1. Zn2Sr2As3 (space group #12): GW (G0W0 from r2SCAN) calculated smallest direct band-gap energy E_g,dir 0.87 eV, quasiparticle weight at the valence band maximum 0.75, quasiparticle weight at the conduction band minimum 0.77, calculated electronic band gap E_g with SOC included 0.80 eV, calculated minimum direct band gap with spin-orbit coupling 0.86 eV